{"formula": "ordered PbGe₀.₅Si₀.₅O₄", "sg": "C2/m", "xc": "PBE", "mean distance from the Pb site to its 6 nearest neighbours [Å]": 2.175}